Calculated properties

compound, space group, theory, result, measured
rubidium lead trichloride (RbPbCl3), No. 62, r2SCAN+rVV10, density 4.09 g/cm³; energy above competing phases 27 meV/atom; cohesive energy 3.37 eV/atom, -
NiSrLiF6, No. 15, r²SCAN, volume 13.0 Å³ per atom, -
strontium molybdate (SrMoO4), No. 81, r²SCAN, formation energy -2.74 eV per atom, SrMoO4 (I41/a): formation enthalpy = -370.3 kcal/mol (298 K)
InEu2N, No. 63, r²SCAN, density 7.79 g/cm³; energy above competing phases -23 meV/atom; cohesive energy 3.81 eV/atom; states at Fermi level 1.16 per eV per atom, -
Hg2P2Se6, No. 148, r2SCAN+rVV10, density 6.11 g/cm³; energy above competing phases 8 meV/atom; cohesive energy 2.65 eV/atom, "Hg2P2Se6 (monoclinic, C2/c): density = 6.2 g/cm³ (calculated from X-ray cell)"
rock-salt rubidium iodide, -, rev-vdW-DF2, magnetic moment 0.00 μB per atom, -
RuVP2, No. 164, r²SCAN, formation energy -0.63 eV per atom, -
Y2GeI2, No. 166, PBE, magnetic moment 0.00 μB per atom, -